{"formula": "F-dosed single-layer MoS₂, 1.4 F per nm²", "case": "recoil ejection of SF2 from the surface, SF₂ launched as a whole with 2.554 eV along the outward normal, its S having 3 bonds to surface Mo and lying 1.35 Å below the outermost atom, 1.40 nm² surface cell, T = 0 K, single trajectory", "xc": "r2SCAN molecular dynamics", "remark": "may be off, as the trajectory didn't conserve energy well", "maximum slab-atom displacement d_max as the SF₂ clears the surface [angstrom]": 0.25}